Calculations on Ni solute at the Σ3 (112)[11̄0] STGB in fcc Rh (most stable site, one solute atom per 0.71 nm²) with r2SCAN meta-GGA yield a shortest Ni-Rh distance from the solute of 2.55 Å, a Bader charge of the Ni solute of 0.21 e, a Hirshfeld magnetic moment of the Ni solute of 0.67 μB and a Voronoi volume of the Ni solute of 13.3 Å³.